Calculated properties

1. V4Co3Os (Im-3m): DFT-r2SCAN (remark: doubtful: the reference from which the result counts may be unsound) ΔE_mix vs. Pm-3m VCo and Pm-3m VOs -28.48 meV per atom